Be-doped BAs (F-43m, 5.7×10²⁰ cm⁻³, 1.56% of B sites substituted), periodic neutral impurities, r2SCAN lattice of the undoped host, spin-orbit coupling neglected; TASK on r2SCAN geometries (remark: not checked against measurements); shift of the valence band maximum on doping, referenced to the host atomic cores: 0.084 eV; fraction of spectral weight preserved at the valence band edge: 97 %; Be-projected weight of the valence-band edge: 1.3 %; CBM energy of the doped crystal relative to the pristine CBM, after alignment at the host cores: 0.041 eV; spectral weight retained by the conduction band edge: 99 %; fraction of the conduction band edge state on beryllium: 0.3 %
heavily S-doped Si3Ge (P-4m2) with 6.25% substitution on the Ge sublattice (7.5×10²⁰ cm⁻³), ordered alloy supercell, periodic charge-neutral doping, pristine r2SCAN lattice constants, SOC not included; r²SCAN (remark: not checked against measurements; its carriers are neither clearly free nor bound); shift of the valence band maximum on doping, referenced to the host atomic cores: -0.108 eV; fraction of spectral weight preserved at the valence band edge: 95 %; S-projected weight of the valence-band edge: 1.8 %
In2O3 (Ia-3) with Se on 1.04% of the O sites (4.8×10²⁰ cm⁻³), periodic array of neutral dopants, at the undoped r2SCAN lattice, no spin-orbit coupling; r²SCAN (remark: not checked against measurements); shift of the valence band maximum on doping, referenced to the host atomic cores: -0.010 eV; fraction of spectral weight preserved at the valence band edge: 94 %; Se-projected weight of the valence-band edge: 0.3 %; CBM energy of the doped crystal relative to the pristine CBM, after alignment at the host cores: 0.043 eV; spectral weight retained by the conduction band edge: 98 %; fraction of the conduction band edge state on selenium: 0.7 %
zinc-blende SiC (3C, F-43m) with 3.12% Se substitution on the Si sublattice (1.5×10²¹ dopants/cm³), neutral impurities periodically arranged on sites of -43m symmetry, undoped crystal's r2SCAN cell dimensions, no spin-orbit interaction; HSE06 on r2SCAN geometries (remark: not checked against measurements; another form is close in energy, and other methods may prefer it); shift of the valence band maximum on doping, referenced to the host atomic cores: -0.092 eV; fraction of spectral weight preserved at the valence band edge: 99 %; Se-projected weight of the valence-band edge: 0.5 %; CBM energy of the doped crystal relative to the pristine CBM, after alignment at the host cores: -0.205 eV; spectral weight retained by the conduction band edge: 98 %; fraction of the conduction band edge state on selenium: 7.2 %
AlSb (F-43m) with Be on 3.12% of the Al sites (5.4×10²⁰ cm⁻³), periodic array of neutral dopants, at the undoped r2SCAN+rVV10 lattice, no spin-orbit coupling; HSE06 on r2SCAN geometries (remark: not checked against measurements); shift of the valence band maximum on doping, referenced to the host atomic cores: 0.089 eV; fraction of spectral weight preserved at the valence band edge: 99 %; Be-projected weight of the valence-band edge: 0.6 %; CBM energy of the doped crystal relative to the pristine CBM, after alignment at the host cores: 0.054 eV; spectral weight retained by the conduction band edge: 100 %; fraction of the conduction band edge state on beryllium: 0.6 %
Zn-doped Ge (Fd-3m, 3.4×10²⁰ cm⁻³, 0.781 at.% substitutional Zn), periodic neutral impurities, r2SCAN lattice of the undoped host, spin-orbit coupling neglected, conduction band minimum taken at the L point; TASK on r2SCAN geometries (remark: not checked against measurements); shift of the valence band maximum on doping, referenced to the host atomic cores: 0.141 eV; fraction of spectral weight preserved at the valence band edge: 89 %; Zn-projected weight of the valence-band edge: 3.1 %; CBM energy of the doped crystal relative to the pristine CBM, after alignment at the host cores: 0.044 eV; spectral weight retained by the conduction band edge: 97 %; fraction of the conduction band edge state on zinc: 0.2 %
MgZnO2 (Pmc21) with 6.25% of the Mg sites occupied by Ta (1.3×10²¹ cm⁻³), ordered alloy, periodic array of neutral dopants, at the undoped r2SCAN lattice, site symmetry 1, no spin-orbit coupling; r²SCAN (remark: not checked against measurements; another form is close in energy, and other methods may prefer it); shift of the valence band maximum on doping, referenced to the host atomic cores: -0.050 eV; fraction of spectral weight preserved at the valence band edge: 81 %; Ta-projected weight of the valence-band edge: 0.5 %
zinc-blende SiC (3C, F-43m) with 3.12% Mn substitution on the Si sublattice (1.5×10²¹ dopants/cm³), periodic neutral impurities, r2SCAN lattice of the undoped host, spin-orbit coupling neglected; LAK on r2SCAN geometries (remark: not checked against measurements); shift of the valence band maximum on doping, referenced to the host atomic cores: -0.147 eV; fraction of spectral weight preserved at the valence band edge: 83 %; Mn-projected weight of the valence-band edge: 3.1 %; valence band edge spin splitting (minority minus majority): 0.064 eV
In-doped ZnSe (F-43m, 3.4×10²⁰ cm⁻³, 1.56% of Zn sites substituted), periodic neutral impurities, r2SCAN lattice of the undoped host, spin-orbit coupling neglected; LAK on r2SCAN geometries (remark: not checked against measurements; its carriers are neither clearly free nor bound); shift of the valence band maximum on doping, referenced to the host atomic cores: -0.011 eV; fraction of spectral weight preserved at the valence band edge: 99 %; In-projected weight of the valence-band edge: 0.2 %; valence band edge spin splitting (minority minus majority): 0.003 eV; CBM energy of the doped crystal relative to the pristine CBM, after alignment at the host cores: -0.083 eV; spectral weight retained by the conduction band edge: 86 %